Calculated properties

Compound & Method & Remark & Result \\
\hline
a single Mo adatom at a close-packed step of Ag(100) & DFT-PBEsol & the same calculation in r2SCAN+rVV10 missed its lab check on barriers; the adatom is metastable, as it's lower once it enters or rearranges the surface & activation energy for adatom hopping on the upper terrace 0.603 eV; energy barrier for hops parallel to the step, at its lower edge 0.391 eV; barrier for adatom descent by rolling over the step edge, from the upper-edge site 0.900 eV; ΔE_ES for the hopping mechanism, E_TS(descent) − E_TS(terrace) 0.345 eV; descent saddle-point energy for the exchange mechanism, relative to the upper-edge adsorption site 0.398 eV; ESB for descent by exchange (descent transition state relative to terrace transition state) -0.157 eV \\
single Nb atom adsorbed at the B step edge (triangular microfacet) of Rh(111) & RPBE & the same calculation in r2SCAN+rVV10 missed its lab check on barriers; the adatom is metastable, as it's lower once it enters or rearranges the surface & activation energy for adatom hopping on the upper terrace 0.358 eV; energy barrier for hops parallel to the step, at its lower edge 0.352 eV; barrier for adatom descent by rolling over the step edge, from the upper-edge site 0.625 eV; ΔE_ES for the hopping mechanism, E_TS(descent) − E_TS(terrace) 0.824 eV; descent saddle-point energy for the exchange mechanism, relative to the upper-edge adsorption site 0.027 eV; ESB for descent by exchange (descent transition state relative to terrace transition state) 0.226 eV \\
single Al adatom at a B-type step on Al(111) with Ta in every other edge site & DFT-PBEsol & the same calculation in r2SCAN+rVV10 missed its lab check on barriers; the added element's arrangement is assumed & activation energy for adatom hopping on the upper terrace 0.005 eV; energy barrier for hops parallel to the step, at its lower edge 0.489 eV; barrier for adatom descent by rolling over the step edge, from the upper-edge site 0.214 eV; ΔE_ES for the hopping mechanism, E_TS(descent) − E_TS(terrace) -0.128 eV; descent saddle-point energy for the exchange mechanism, relative to the upper-edge adsorption site 0.112 eV; ESB for descent by exchange (descent transition state relative to terrace transition state) -0.230 eV \\
a single Al adatom at an A step (with a square microfacet) of Ir(111) & r2SCAN+rVV10 & this method missed its lab check on barriers & activation energy for adatom hopping on the upper terrace 0.266 eV; energy barrier for hops parallel to the step, at its lower edge 0.858 eV; barrier for adatom descent by rolling over the step edge, from the upper-edge site 0.223 eV; ΔE_ES for the hopping mechanism, E_TS(descent) − E_TS(terrace) 0.020 eV; descent saddle-point energy for the exchange mechanism, relative to the upper-edge adsorption site 0.616 eV; ESB for descent by exchange (descent transition state relative to terrace transition state) 0.414 eV \\
single adatom of Pd at a step of type A (square microfacet) on Os(0001) & r2SCAN+rVV10 & this method missed its lab check on barriers & activation energy for adatom hopping on the upper terrace 0.246 eV; energy barrier for hops parallel to the step, at its lower edge 0.718 eV; barrier for adatom descent by rolling over the step edge, from the upper-edge site 0.537 eV; ΔE_ES for the hopping mechanism, E_TS(descent) − E_TS(terrace) 0.086 eV \\